First-principles data

## MgRhPdSb in F$\bar{4}$3m
r2SCAN meta-GGA results
states at the Fermi level per eV per atom of its element (Rh 4d): 0.95
states at the Fermi level per eV per atom of its element (Pd 4d): 0.31
states at the Fermi level per eV per atom of its element (Sb 5s): 0.22
states at the Fermi level per eV per atom of its element (Sb 5p): 0.54

## Ru₂CeCP in Cmcm, orthorhombic
r2SCAN meta-GGA results
states at the Fermi level per eV per atom of its element (Ce 5d): 0.22
states at the Fermi level per eV per atom of its element (Ce 4f): 0.77
states at the Fermi level per eV per atom of its element (Ru 4d): 0.41
states at the Fermi level per eV per atom of its element (C 2p): 0.11
states at the Fermi level per eV per atom of its element (P 3p): 0.070

## Ta$_{2}$V$_{3}$Fe in R$\bar{3}$m
r2SCAN meta-GGA results
states at the Fermi level per eV per atom of its element (Ta 5d): 0.61
states at the Fermi level per eV per atom of its element (V 3d): 0.77
states at the Fermi level per eV per atom of its element (Fe 3d): 0.76

## CsTl$_{2}$HgBr$_{6}$ in Cm
r2SCAN+rVV10 results
states at the Fermi level per eV per atom of its element (Tl 6s): 0.30
states at the Fermi level per eV per atom of its element (Tl 6p): 0.052
states at the Fermi level per eV per atom of its element (Hg 5d): 0.006
states at the Fermi level per eV per atom of its element (Br 4p): 0.17